First-principles data

RPBE gives a lone V ad-atom on Co(0001) (remark: functionals disagree on its spin) a closest Co separation at the energetically most favourable adsorption site of 2.24 Å, a Δz from the clean surface's topmost atom, at the most stable binding site of 1.68 Å, a Bader charge at the most stable site of 0.67 e, an unsigned Hirshfeld spin moment of the adatom in its ground-state adsorption site of 2.17 Bohr magnetons and an energy in the hcp hollow less that in the fcc hollow of -0.195 eV.